Computed values

r2SCAN meta-GGA predicts that NaAgBe₂F₆ in C2/c has a field gradient Vzz (Be) of -0.37 ×10²¹ V/m², a field gradient's asymmetry (Be) of 0.61, a quadrupole coupling size (Be) of 0.479 MHz and a highest NQR line (Be) of 0.254 MHz.
r2SCAN meta-GGA predicts that YHfGe in I4/mmm has a field gradient Vzz (Y) of -3.14 ×10²¹ V/m², a field gradient's asymmetry (Y) of 0.00, a field gradient Vzz (Hf) of 4.78 ×10²¹ V/m², a field gradient's asymmetry (Hf) of 0.38, a quadrupole coupling size (Hf) of 389 MHz and a highest NQR line (Hf) of 82.2 MHz.
r2SCAN meta-GGA gives BaRhPdSn₂ in P4/nmm a field gradient Vzz (Pd) of -3.32 ×10²¹ V/m², a field gradient's asymmetry (Pd) of 0.00, a quadrupole coupling size (Pd) of 53.0 MHz and a highest NQR line (Pd) of 15.9 MHz.
r2SCAN meta-GGA predicts that KNa₄Cu₃Cl₁₂ in Im-3 has a field gradient Vzz (K) of 0.00 ×10²¹ V/m², a field gradient Vzz (Na) of 0.37 ×10²¹ V/m², a field gradient's asymmetry (Na) of 0.00, a quadrupole coupling size (Na) of 0.933 MHz, a highest NQR line (Na) of 0.466 MHz and a field gradient Vzz (Cu) of -10.3 ×10²¹ V/m².
r2SCAN+rVV10 gives Ba₂In₂Bi₂P in C2/m a field gradient Vzz (Ba) of 2.70 ×10²¹ V/m², a field gradient's asymmetry (Ba) of 0.33, a quadrupole coupling size (Ba) of 15.4 MHz, a highest NQR line (Ba) of 7.86 MHz, a field gradient Vzz (In) of -4.52 ×10²¹ V/m² and a field gradient's asymmetry (In) of 0.22.
r2SCAN meta-GGA gives ScGa₂ in Imma a field gradient Vzz (Sc) of -0.91 ×10²¹ V/m², a field gradient's asymmetry (Sc) of 0.06, a quadrupole coupling size (Sc) of 4.82 MHz, a highest NQR line (Sc) of 1.03 MHz, a field gradient Vzz (Ga) of 4.57 ×10²¹ V/m² and a field gradient's asymmetry (Ga) of 0.03.
r2SCAN+rVV10 predicts that TlBiCdCl₆ in P-31c has a field gradient Vzz (Cd) of -0.153 ×10²¹ V/m², a field gradient's asymmetry (Cd) of 0.00, a field gradient Vzz (Cl) of -8.55 ×10²¹ V/m², a field gradient's asymmetry (Cl) of 0.56, a quadrupole coupling size (Cl) of 16.9 MHz and a highest NQR line (Cl) of 8.87 MHz.
r2SCAN+rVV10 gives Cs₂RbBi₂ in C2/c a field gradient Vzz (Cs) of 3.90 ×10²¹ V/m², a field gradient's asymmetry (Cs) of 0.46, a quadrupole coupling size (Cs) of 0.324 MHz, a highest NQR line (Cs) of 0.068 MHz, a field gradient Vzz (Rb) of -1.70 ×10²¹ V/m² and a field gradient's asymmetry (Rb) of 0.46.
r2SCAN meta-GGA predicts that BaAuSF in Cmme has a field gradient Vzz (Ba) of -4.15 ×10²¹ V/m², a field gradient's asymmetry (Ba) of 0.24, a quadrupole coupling size (Ba) of 23.7 MHz, a highest NQR line (Ba) of 12.0 MHz, a field gradient Vzz (S) of -12.0 ×10²¹ V/m² and a field gradient's asymmetry (S) of 0.05.
r2SCAN meta-GGA predicts that lead-zinc melilite (Pb₂ZnSi₂O₇) has a field gradient Vzz (Si) of -2.47 ×10²¹ V/m² and a field gradient's asymmetry (Si) of 0.99.
r2SCAN+U predicts that CaYMn₂O₆ in Pmn2₁ has a field gradient Vzz (Mn) of -0.42 ×10²¹ V/m², a field gradient's asymmetry (Mn) of 0.91, a quadrupole coupling size (Mn) of 3.38 MHz and a highest NQR line (Mn) of 0.908 MHz.
r2SCAN meta-GGA predicts that SrRh6Si3As in P-6m2 has a field gradient Vzz (Sr) of -3.93 ×10²¹ V/m², a field gradient's asymmetry (Sr) of 0.00, a quadrupole coupling size (Sr) of 29.0 MHz, a highest NQR line (Sr) of 4.84 MHz, a field gradient Vzz (Si) of 3.02 ×10²¹ V/m² and a field gradient's asymmetry (Si) of 0.39.